Calculated properties

At the LDA level, the (100) surface of Sc5Al3 in I4/mmm (6.5 Å film) shows a work function of 3.46 eV.
At the HSE06 level, Ga3Al2P4Sb in Imm2, No. 44 shows a calculated band gap of 1.47 eV.
At the r2SCAN level, the (10-11) surface of ThCd2 in P6/mmm, No. 191 (8.0 Å thick film) shows a density of states within about 0.2 eV of the Fermi level of 0.812 states/eV per atom.
At the r2SCAN+SOC level, La5In3 in I4/mcm, No. 140 (remark: doubtful: it includes the strain energy of another functional's geometry) shows a formation energy of -0.55 eV per atom.
At the HSE06 level, Ag4SnBi in F-43m, No. 216 shows a density of states within about 0.4 eV of the Fermi level of 0.300 states/eV per atom.
According to MACE-MPA-0 (machine-learned potential), neutral Li at an interstitial site (Li_i) in CeC3O6H3 in R3m, No. 160 (26-atom supercell, elemental reference states) has a formation energy of -1.01 eV.
According to r2SCAN, Zn incorporated on the Al sublattice (ZnAl) (site 3 of 3) in SrAl12 in C2/m, No. 12 (1 in every 24 substituted) has a lattice constant a of 10.73 Å, a lattice constant b of 9.372 Å, a lattice constant c of 5.365 Å, a mean distance from the doped site to its 10 nearest neighbours of 2.844 Å and a change in volume per atom of -0.425 %.
At the r2SCAN level, a neutral Se vacancy in MnBi2Se4 in I41/amd (28-atom cell, from the pure elements) (remark: doubtful: it includes the strain energy of another functional's geometry) shows a formation energy of 1.87 eV.